First-principles data

r²SCAN run on Cu2Si2Yb in I4/mmm (remark: doubtful) finished: density of states within about 0.2 eV of the Fermi level = 1.114 states/eV per atom
GGA-PBEsol run on Ag2BaS4V(010) in I222, slab thickness = 7.0 Å finished: density of states within about 0.2 eV of the Fermi level = 0.414 states/eV per atom, spin polarisation near the Fermi level = 99.89 %, largest spin moment on one atom = 0.867 μB